Simulation summary

Crystal  Space group  System  Method  Remark  Electron effective mass [m_e]  experimental value
GeSi3O8  P2/m  -  DFT-r2SCAN  -  0.47  -
SnC  P63mc  -  DFT-PBEsol  -  0.08  -
SnCSi2O8  C2  -  DFT-PBE  -  0.68  -
Sr₂TiPbO₆  I4/m, #87  -  PBE+U  -  0.38  -
Pb₄SeSTe₂  P2/m, #10  -  WC  doubtful  0.13  -
YSc₂In₂N₅  Imm2, #44  biaxially strained by -1% in the (001) plane  DFT-PBEsol  -  0.27  -
InLi₃H₈N₄  I4̄, #82  -  revTPSS  -  1.15  -
β-trisilicon tetranitride  -  biaxially strained by +1% in the (101̄0) plane  GFN1-xTB (tight binding)  -  1.30  Si3N4 (amorphous): electron mass 0.5 m_e (film, approximate value)
Sr₂H₃I  P3̄m1, #164  +2% [11̄00] uniaxial strain  DFT-r2SCAN  -  0.55  -
Ag₂Cu₂OS  Cmm2, #35  -1% [100] uniaxial strain  DFT-PBE  -  0.59  -
GeSi₉  Cm, #8  -  DFT-PBEsol  -  0.26  -
H₂ZrMoO₆  R3̄, #148  -  DFT-PBE  -  0.65  -
Ag₂ThN₂  P3̄, #147  at 6 GPa  mBJ  -  0.54  -
Al₄SeS₃  P6̄m2, #187  -  PBE+D3(BJ)  -  0.53  -
KScSn₂O₆  Amm2, #38  using the KScTi₂O₆ cell parameters  DFT-PBE  -  0.27  -
Cu₂GaAlO₄  P3̄m1, #164  -  vdW-DF-C09  -  0.49  -
GeZrO4  R-3m  on the lattice of HfZrO4  DFT-r2SCAN  -  0.57  -
ScInN₂  P4/mmm, #123  at 3 GPa  DFT-PBE  -  0.10  -
CdCu₃SnSiO₈  R3m, #160  biaxially strained by -1% in the (0001) plane  DFT-PBEsol  doubtful: the gap is so narrow that the bands may be inverted  1.68  -
PbHgS2  P3m1  -  DFT-r2SCAN  -  0.22  -
rock-salt BaS  Fm-3m  -  DFT-PBE  -  0.44  -
Ta₃VO₁₀  Pm, #6  biaxially strained by +0.8% in the (001) plane  DFT-r2SCAN  doubtful  2.68  -
Ge₂SiN₄  Cc, #9  -1.5% (001) biaxial strain, out-of-plane dimension fixed  DFT-PBEsol  -  0.32  -
Tl₂TeCl₆  Fm3̄m, #225  +2% [001] uniaxial strain  DFT (LDA)  -  0.43  -